First-principles data

formula  space group  case  functional  remark  result
Sc₃RuPt₂  -  film, in (101̄0) orientation,, about 12 Å thick ({211} on the underlying cubic axes), with Pd for the outermost Pt  vdW-DF-C09  -  electron work function 3.1 eV
TiTaC₂  R3̄m  -  PBEsol+DMFT  -  maximum long-time d-shell magnetic moment in the paramagnetic phase 0.043 Bohr magnetons; largest instantaneous d-electron local moment 1.506 Bohr magnetons
Zn₄SSe₃  P4̄m2  point defect Cu(Zn) (next to 4 Se), 1 in 16  PBEsol  -  ΔE_sub 1.5 eV
HgIn4P4S  R3m  (11-20) surface, 8.3 Å film  revTPSS  doubtful: it includes the strain energy of another functional's geometry  E_surf 0.5 J m-2
Ba₅Sr₅Mg₂  C2/m  point defect Na(Sr) (13-fold site), 1 in 15  PBEsol  -  DOS near E_F (about ±0.4 eV) 1.386 states/eV per atom
Bi₂SbTe (101̄0)  R3̄m  8.0 Å film  HSEsol  doubtful  DOS near E_F (about ±0.2 eV) 0.375 states/eV per atom
CaFePC  P4/nmm  -  PBEsol+DMFT  -  maximum long-time d-shell magnetic moment in the paramagnetic phase 0.958 Bohr magnetons; largest instantaneous d-electron local moment 1.919 Bohr magnetons; quasiparticle mass enhancement 2.114
lithium hexafluorozirconate  P3̄1m  -  HSE06  -  calculated VBM–CBM gap 9.1 eV
Ba₂ThAg₂Se₅  C2/m  point defect Rb(Ba), 1 in 6  BEEF-vdW  doubtful: it includes the strain energy of another functional's geometry  ΔE_sub 2.7 eV
Ni2AuGa  Pmma  (100) surface, 8.9 Å film  TM  -  DOS near E_F (about ±0.2 eV) 0.621 states/eV per atom
AgZn₂GaS₄  -  film, in (100) orientation,, about 11 Å thick ({110} on the underlying tetragonal axes), with Se for the outermost S  SOGGA  -  E_vac − E_CBM 4.5 eV
Pd₉Au₂Zn  P4/mmm  point defect Ag(Pd) (site 2 of 4), 1 in 36  r2SCAN  -  cell parameter a 3.957 Å; lattice constant c 11.68 Å; ⟨d_NN⟩ (dopant site, 12-fold coordination) 2.819 Å; volumetric strain based on volume per atom 0.300 %
phi-AgIn2  I4/mcm  Au substituting for In, 1 in 16  v2-sregTM  -  DOS near E_F (about ±0.4 eV) 0.382 states/eV per atom
Cu₂TiTe₃  -  two-dimensional crystal  r²SCAN-L  -  electron work function 4.5 eV
RuCu₅ (100)  C2/m  3.8 Å film  HSE06  -  DOS near E_F (about ±0.2 eV) 0.380 states/eV per atom
Sc₂CrC₂  C2/m  -  PBEsol  -  DOS near E_F (about ±0.4 eV) 0.600 states/eV per atom
lead hexafluorozirconate (110)  Cmme  12.5 Å film  r2SCAN  -  IP 8.8 eV
Mg₂HgZnS₄  I4̄2m  -  HSEsol  -  calculated VBM–CBM gap 2.8 eV
VPtB  Cmcm  (001) surface, 7.3 Å film  r2SCAN  -  electron work function 4.6 eV
Ba4SrZn5  P4/mmm  (110) surface, 5.6 Å film  r2SCAN  -  E_surf 0.5 J m-2
Ti₃AuAl₂ (110)  P4/mmm  8.0 Å film  HSE06  doubtful: it includes the strain energy of another functional's geometry  E_surf 1.8 J m-2
LiYB₄H₁₆  P4̄2m  point defect Hᵢ⁰, 44-atom cell  HSE06+D3(BJ)  -  calculated largest gap near E_F 3.654 eV; calculated HOMO-LUMO energy gap ΔE_HL 3.654 eV; total spin moment per cell 1 Bohr magnetons; maximum site-projected spin moment 0.354 Bohr magnetons
Fe₅Co₃Pt₈  Pm  point defect V(Pt)⁰ (site 6 of 8), 32-atom cell  r2SCAN  -  DOS near E_F (about ±0.4 eV) 0.589 states/eV per atom; spin polarization near the Fermi level -49.90 %; total spin moment per cell 50.48 Bohr magnetons; maximum site-projected spin moment 3.396 Bohr magnetons
Ba₂Sr₃InGa₅  P6̄m2  point defect V(Ga)⁰ (3-fold site), 33-atom cell  HSE06  -  DOS near E_F (about ±0.4 eV) 0.459 states/eV per atom